Computed values

| compound | space group | system | functional | remark | result |
|---|---|---|---|---|---|
| BaCa3La2 | P4/mmm | - | r2SCAN+SOC | - | density of states within about 0.4 eV of the Fermi level 1.377 states/eV per atom |
| Pb4S2SeSn2Te3 | C2 | - | HSE | - | formation energy -0.42 eV/atom |
| CLu8Si5 | I-4 | on the lattice of Sc8Si5C | GGA-PBEsol | - | lowest optical phonon at the zone centre (negative if imaginary) 58.55 cm⁻¹ |
| Sn5Si2C | P3m1 | at 2 GPa | r²SCAN | - | lattice constant a 4.123 Å; lattice constant c 13.79 Å; density 5.413 g/cm³; mean distance to the nearest neighbour 2.393 Å; shortest distance from C to its first shell of neighbours 1.888 Å; longest distance from C to its first shell of neighbours 1.888 Å |
| CaCu2As2 | P-3m1 | on the lattice of CaMn2As2 | r²SCAN | - | lowest optical phonon at the zone centre (negative if imaginary) 36.17 cm⁻¹ |
| Mg3S4Se2Sn3 | P3m1 | - | GGA-PBEsol | without LO-TO splitting | highest zone-center phonon 329 cm-1 |
| PtW4 | R-3m | - | r²SCAN | - | formation energy 0.16 eV/atom |
| BePbSb2 | I-42d | +2% biaxial strain in the (100) plane | HSEsol | - | density of states within about 0.2 eV of the Fermi level 0.041 states/eV per atom; energy relative to the unstrained cell 5.654 meV/atom; mean in-plane stress, positive in tension 1.560 GPa |
| HIOSr | P63mc | at 6 GPa | optB88-vdW | - | volume 20.0 Å³/atom |
| Mg3Rh4Ti | P4/mmm | - | PET-OMat-S (machine-learned potential) | - | formation energy -0.63 eV/atom |
| Ag2CdSiSe4 | I-42m | -1% uniaxial strain along [001] | r²SCAN | - | volume 25.7 Å³/atom |
| Mn3S2Te2Zn | Pm | +1.2% shear strain between [001] and [010] | r2SCAN+rVV10 | - | largest spin moment on one atom 4.429 μB |